DFT results

Compound & Symmetry & System & Method & Remark & Result \\
\hline
a-InGaZnO (In:Ga:Zn = 1:3:6) & - & Zn atom (neighbours O at 1.90, 1.93 and 2.08 Å; H at 1.68 Å; nearest metal Ga at 3.05 Å; 1.68 Å from the defect) at an O vacancy holding one H (charge -1; as H on metal; the missing O was bonded to 2 Ga and 2 Zn; nearest metals Ga at 1.3 Å, Zn at 1.8 Å, Zn at 2.0 Å, Zn at 3.1 Å and Ga at 3.6 Å) & LAK ΔSCF on r2SCAN geometries & not checked against measurements; a learned potential made the glass; metals trap two of the electrons, and in HSE06 such forms are almost never as stable as charge +1; includes a lasting rearrangement of the glass; without the cell's charged background, about 0.2 eV higher per unit of positive charge & XPS chemical shift ΔE_b of the Zn 2p level relative to its mean in the defect-free film -0.38 eV \\
an adatom of W on free-standing monolayer 2H-WS2 & - & - & hybrid DFT (HSE06) & the same atoms are lower as another defect; such sites, shapes and spins missed their lab check & total magnetic moment (spin only) in charge state +1 5 μB; total magnetic moment (spin only) in charge state 0 0.0 μB; total magnetic moment (spin only) in charge state -1 1 μB \\
gaseous SnHCl3 & - & name: trichlorohydridotin & ωB97M-V without VV10//ωB97X-D3(BJ) & not checked against measurements & rotationally averaged electronic polarisability in the static limit 11.8 Å³ \\
cubic molybdenum (Mo) & Im-3m & substitutional Pd & LAK + defect scattering theory & - & Δρ_0/c in the dilute limit 7.08 μΩ cm per at.% \\
low-density amorphous SiO2 network & - & one H2O molecule, at one cell's lowest site, centred 2.69 Å from the nearest atom of the undisturbed glass, closest contact H to O 2.11 Å & rev-vdW-DF2 on r2SCAN+rVV10 geometries & not checked against measurements; the glass is a bond-switching model & E_sol (vs. free gas, < 0 if bound) -0.35 eV \\
B-Nb2O5 & C2/c & interstitial C & hybrid DFT (HSE06) & a further charge may be stable; a lower state may be missing; this method missed its lab check & highest thermodynamically stable charge state 4 e; q_min (lowest stable charge state) 0.00 e \\
a-InZnO (In:Zn = 1:5) & - & Zn atom (bonded to 4 O; 3.99 Å from the defect) (the higher in shift of 2 such) at interstitial H (charge -1; as H on metal; nearest metals Zn at 1.6 Å, Zn at 1.7 Å, Zn at 2.7 Å, Zn at 2.7 Å and Zn at 2.8 Å) & DFT (r2SCAN) & not checked against measurements; a learned potential made the glass; usually not the lowest form at this charge; without the cell's charged background, about 0.2 eV higher per unit of positive charge; with the core hole its sign may differ & initial-state contribution to the Zn 1s binding energy shift from the average over Zn atoms in the defect-free film 0.21 eV; initial-state contribution to the Zn 1s binding energy shift, referenced to the same atom with no defect present 0.06 eV \\
Σ9 (114)[1-10] symmetric tilt grain boundary in bcc V & - & - & DFT (r2SCAN) & this method missed its lab check & grain boundary energy (γ_gb) 1.226 J m⁻²; interfacial excess volume per unit area 0.21 Å \\
clean Si(001)-(2×1) surface & - & band of the scissor of PH2 bonded to Ge (one mode per cell) at the reacting site after the step PH3(g) → PH2* + H* (at the two atoms of one dimer (bare Ge and bare Ge)), 2.4 nm² cell & r2SCAN+rVV10 & not checked against measurements; this method's intensities are noisy on Si and Ge, and weak ones by twofold or more; the product may have lower forms & surface-normal component of the infrared intensity per cell 1.1 km/mol \\
SiC & F-43m & coherent twin boundary on (111), a rotation twin, under 2% tensile biaxial strain in the plane & DFT (r2SCAN) & not checked against measurements & fault energy per unit area 10.3 mJ/m² \\
CH3CCH3* dissociation into CH3CCH2* and H* on the Si-terminated C49-TiSi2(021) surface (a < c < b) & - & - & rev-vdW-DF2 & this method missed its lab check & intrinsic activation energy of the surface step, from the adsorbed reactant 0.49 eV \\
amorphous InGaZnO4 of low density (5.53 g/cm³) & - & metal with a share of the trapped electrons at an O vacancy (charge 0) & HSE06 ΔSCF on r2SCAN geometries & not checked against measurements; a learned potential made the glass; some sites may ionize in a larger cell; some sites include a lasting rearrangement of the glass & Ga 2p core-level shift (CLS) averaged over 22 Ga sites and referenced to the mean Ga binding energy in the defect-free film -0.52 eV; lower end of the range of Ga 2p binding-energy shifts ΔE_b at 22 Ga sites (zero at the Ga mean of the film without defects) -1.35 eV; shift in Ga 2p core-electron binding energy (ΔCEBE) from the Ga average of the film without defects, maximum of 22 gallium sites 0.25 eV; 1σ scatter in ΔE_B(Ga 2p) over 22 sites where the atom is Ga 0.35 eV; In 3d core-level shift (CLS) averaged over 25 In sites and referenced to the mean In binding energy in the defect-free film -0.36 eV; lower end of the range of In 3d binding-energy shifts ΔE_b at 25 In sites (zero at the In mean of the film without defects) -1.56 eV \\
a-InGaO (In:Ga = 1:2) & - & O atom (neighbours Ga at 1.86 Å (which has 5 O), In at 2.04 Å (5 O), In at 2.14 Å (6 O); H at 2.26 Å; 2.26 Å from the defect) at interstitial H (charge -1; as H on metal; nearest metals Ga at 1.5 Å, Ga at 2.1 Å, In at 2.8 Å, Ga at 2.8 Å and In at 2.9 Å) & LAK ΔSCF on r2SCAN geometries & not checked against measurements; a learned potential made the glass; usually not the lowest form at this charge; without the cell's charged background, about 0.2 eV higher per unit of positive charge & XPS chemical shift ΔE_b of the O 1s level relative to its mean in the defect-free film -0.35 eV \\
hydrogen-passivated silicon (001) 2×1 surface with one buried Ge atom just under the reaction site & - & reaction GeH4(g) + H* → GeH3* + H2(g) (exchange with a surface group; the molecule's Ge atom gives one of its own H atoms to the leaving group, and takes the surface's) at a surface Si atom, 2.36 nm² cell & HSE06-D3(BJ)//r2SCAN+rVV10 & not checked against measurements & energy of adsorption before reaction, with negative values for bound states -0.30 eV; ΔE_rxn from the separated reactants to the separated products -0.41 eV; reaction energy from separated reactants to adsorbed products, before desorption -0.47 eV; E_des of the gaseous product 0.06 eV \\
reactant complex of the gas-phase oxidative addition Ru(C2H5)Cp(CO) + Si2H6 → Ru(C2H5)(SiH3)2Cp(CO) & - & singlet & r2SCAN-D4//ωB97X-D3(BJ) & not checked against measurements & H_rel (298 K, separated reactants as zero) -104.7 kJ/mol \\
an adlayer of (CH3)3CN on W(110) & - & 1.14 nm² cell & RPBE//rev-vdW-DF2 & not checked against measurements & adsorbate formation energy, averaged over all adsorbates at 0.9/nm², with respect to CH4(g), NH3(g) and H2(g) 2.40 eV; adsorbate formation energy, averaged over all adsorbates at 1.8/nm², with respect to CH4(g), NH3(g) and H2(g) 2.47 eV; adsorbate formation energy, averaged over all adsorbates at 2.6/nm², with respect to CH4(g), NH3(g) and H2(g) 2.63 eV; adsorbate formation energy, averaged over all adsorbates at 3.5/nm², with respect to CH4(g), NH3(g) and H2(g) 2.94 eV \\